DFT results

We ran r2SCAN meta-GGA on orthorhombic Ca2MgO3 in Cmc21 and found that its V/N is 13.2 Å³ per atom.

When the (110) inverse spinel nickel manganite surface in P4122 is calculated with r2SCAN+U, the surface energy per unit area is 1.15 J m-2.